First-principles data

Calculations on Zr(0001) bonded to CaF₂(110) (fluorite structure) with r²SCAN+rVV10 yield an equilibrium interfacial distance d0 of 2.44 angstrom.
With r²SCAN+rVV10, we obtain for Rh(001) bonded to Sr₂TiO₄(001) (K2NiF4 structure) an equilibrium interfacial distance d0 of 2.33 angstrom.
With r²SCAN+rVV10, we obtain for Fe(110) bonded to In₂O₃(110) (bixbyite structure) an equilibrium interfacial distance d0 of 1.28 angstrom.
With r²SCAN+rVV10, we obtain for Rh(001) bonded to ThO₂(110) (fluorite structure) an equilibrium interfacial distance d0 of 2.20 angstrom.
Calculations on In(101) bonded to TiC(110) (rock salt structure) with r²SCAN+rVV10 yield an equilibrium interfacial distance d0 of 2.02 angstrom.
Calculations on Ta(110) bonded to CaF₂(110) (fluorite structure) with r²SCAN+rVV10 yield an equilibrium interfacial distance d0 of 2.39 angstrom.
Calculations on Hf(0001) bonded to MgO(001) (rock salt structure) with r²SCAN+rVV10 yield an equilibrium interfacial distance d0 of 2.57 angstrom.
Calculations on V(110) bonded to Ta₂O₅(100) (B-type pentoxide structure) with r²SCAN+rVV10 yield an equilibrium interfacial distance d0 of 1.20 angstrom.
With r²SCAN+rVV10, we obtain for Ni(111) bonded to LiF(001) (rock salt structure) an equilibrium interfacial distance d0 of 2.60 angstrom.
With r²SCAN+rVV10, we obtain for Rh(001) bonded to SrMoO₄(112) (scheelite structure) an equilibrium interfacial distance d0 of 1.64 angstrom.
Calculations on Pd(111) bonded to HfO₂(210) (polar orthorhombic hafnia structure) with r²SCAN+rVV10 yield an equilibrium interfacial distance d0 of 1.91 angstrom.
With r²SCAN+rVV10, we obtain for Ir(001) bonded to ZrO₂(100) (polar orthorhombic hafnia structure) an equilibrium interfacial distance d0 of 1.51 angstrom.
With r²SCAN+rVV10, we obtain for Pt(111) bonded to CaWO₄(001) (scheelite structure) an equilibrium interfacial distance d0 of 2.25 angstrom.
Calculations on TiN(001) bonded to TiO₂(101) (rutile structure) with r²SCAN+rVV10 yield an equilibrium interfacial distance d0 of 1.83 angstrom.
Calculations on Ta(110) bonded to BeO(10−10) (wurtzite structure) with r²SCAN+rVV10 yield an equilibrium interfacial distance d0 of 2.34 angstrom.
Calculations on Pd(111) bonded to LiF(001) (rock salt structure) with r²SCAN+rVV10 yield an equilibrium interfacial distance d0 of 2.77 angstrom.
Calculations on V(110) on YTaO4(010) (M′-fergusonite structure) with r²SCAN+rVV10 yield an equilibrium interfacial distance d0 of 1.45 angstrom.
Calculations on Ir(001) bonded to YPO₄(100) (zircon structure) with r²SCAN+rVV10 yield an equilibrium interfacial distance d0 of 2.00 angstrom.
Calculations on V(110) bonded to LaScO₃(001) (orthorhombic perovskite structure) with r²SCAN+rVV10 yield an equilibrium interfacial distance d0 of 1.31 angstrom.
With r²SCAN+rVV10, we obtain for Ru(0001) bonded to Y₂SiO₅(001) (X2 oxyorthosilicate structure) an equilibrium interfacial distance d0 of 1.62 angstrom.
With r²SCAN+rVV10, we obtain for Ta(110) bonded to HfO₂(001) (tetragonal zirconia structure) an equilibrium interfacial distance d0 of 1.46 angstrom.
Calculations on Ir(001) bonded to Ta₂O₅(100) (B-type pentoxide structure) with r²SCAN+rVV10 yield an equilibrium interfacial distance d0 of 1.66 angstrom.
Calculations on Mo(110) bonded to TiC(110) (rock salt structure) with r²SCAN+rVV10 yield an equilibrium interfacial distance d0 of 1.49 angstrom.
With r²SCAN+rVV10, we obtain for Rh(001) bonded to La-ended La₂SiO₅(010) (X1 oxyorthosilicate structure) an equilibrium interfacial distance d0 of 1.99 angstrom.
Calculations on Rh(001) bonded to ZrSiO₄(100) (zircon structure) with r²SCAN+rVV10 yield an equilibrium interfacial distance d0 of 1.90 angstrom.
With r²SCAN+rVV10, we obtain for Rh(001) bonded to Sc₂Si₂O₇(111) (thortveitite structure) an equilibrium interfacial distance d0 of 1.69 angstrom.
With r²SCAN+rVV10, we obtain for Sc(0001) bonded to YF₃(010) (β-YF3 structure) an equilibrium interfacial distance d0 of 1.14 angstrom.
With r²SCAN+rVV10, we obtain for Mo(110) bonded to In₂O₃(110) (bixbyite structure) an equilibrium interfacial distance d0 of 1.23 angstrom.
Calculations on Pt(001) on HfO2(001) (baddeleyite structure) with r²SCAN+rVV10 yield an equilibrium interfacial distance d0 of 1.53 angstrom.
Calculations on W(110) bonded to Nb₂O₅(110) (B-type pentoxide structure) with r²SCAN+rVV10 yield an equilibrium interfacial distance d0 of 1.36 angstrom.
With r²SCAN+rVV10, we obtain for Cu(111) bonded to LiTaO₃(10−10) (lithium niobate structure) an equilibrium interfacial distance d0 of 1.93 angstrom.
Calculations on Ru(0001) bonded to TiC(110) (rock salt structure) with r²SCAN+rVV10 yield an equilibrium interfacial distance d0 of 1.41 angstrom.